First-principles data

* GeSi5C6 (P3m1): PBE reciprocal of the direction-averaged inverse hole effective mass 0.596 m0